Calculations on TiAuAgCs2S4 (C222, #21) with TASK yield a calculated band gap of 2.03 eV.
Calculations on InAg (Cmcm, #63) with AM05 (remark: doubtful) yield a mean carrier speed at the Fermi energy of 10.35 10⁵ m/s.
Calculations on Y2InSc3N6 (P3m1, #156) with HSE06 hybrid DFT yield a calculated minimum direct band gap of 2.076 eV.
Calculations on NiMn2Cr (P4/mmm, #123) (+1.5% [100] uniaxial strain) with optPBE-vdW (remark: doubtful) yield a net spin moment of 1.09 μ_B/atom.
With HSE12s, we obtain for PtIrScMg (F-43m, #216) (remark: doubtful) a density of electronic states g(E) within roughly 0.2 eV on either side of the Fermi level of 0.239 states/eV per atom.
With r2SCAN meta-GGA, we obtain for Pt2YSr (Amm2, #38) a density of electronic states g(E) within roughly 0.2 eV on either side of the Fermi level of 0.436 states/eV per atom, a mean carrier speed at the Fermi energy of 5.156 10⁵ m/s, an orientationally averaged unscreened plasma frequency of 3.969 eV and a direction-averaged ρλ of 19.43 10⁻¹⁶ Ω m².
Calculations on monoclinic WNiO4 (biaxially strained by +3% in the (100) plane, cell otherwise fixed) with r2SCAN+rVV10 (remark: not the ground state) yield a net spin moment of 0.33 μ_B/atom.
Calculations on CuAgInPd (P4mm, #99) with HSE06 hybrid DFT (remark: doubtful: the cell is unstable against strain in DFT) yield a C11 of 96.23 GPa, a C12 of 109.6 GPa, a C13 of 90.49 GPa, a C33 of 130.6 GPa and a C44 of 38.63 GPa.
With vdW-DF-cx, we obtain for InLiCs2F6 (P-3m1, #164) ([11-20], [0001] shear strain component = +2.25%) a lowest zone-center optical phonon frequency (negative if imaginary) of 42.63 1/cm.
With HSEsol, we obtain for ZnAuPdZr (F-43m, #216) a density of electronic states g(E) within roughly 0.2 eV on either side of the Fermi level of 0.511 states/eV per atom and a mean carrier speed at the Fermi energy of 6.043 10⁵ m/s.
Calculations on Cu4AgLi5 (Cmmm, #65) with r2SCAN meta-GGA yield a unit-cell parameter a of 3.738 Å, a unit cell dimension b of 19.65 Å, a lattice constant c of 3.737 Å, a theoretical density of 4.799 g/cc, a mean NN distance of 2.577 Å and a shortest Cu–X distance (X in the first shell) of 2.481 Å.
Calculations on BiAgCaSr (F-43m, #216) with HSE06 hybrid DFT (remark: doubtful) yield a calculated band gap of 0.31 eV.
With HSE06 hybrid DFT, we obtain for ZrHf2CN2 (P3m1, #156) an average volume per atom of 12.0 Å³ per atom.
Calculations on In6Hf (Fm-3m, #225) with HSE06 hybrid DFT yield a density of electronic states g(E) within roughly 0.2 eV on either side of the Fermi level of 0.402 states/eV per atom.
With SevenNet-l3i5 (machine-learned potential), we obtain for ScLaF6 (Fm-3m, #225) an average volume per atom of 20.8 Å³ per atom.
Calculations on HfCo3Al2 (P4/mmm) with SevenNet-0 (machine-learned potential) yield an average volume per atom of 13.0 Å³ per atom.